Computed values

Q: What does ωB97M-V/SMD//B3LYP-D4 with no outer waters give for aqueous [Ni(OH)4]²⁻ (distorted tetrahedral, triplet)?
A: The lowest Ni–OH Wiberg bond index is 0.25 and the max Wiberg BO for Ni–hydroxo bonds is 0.29.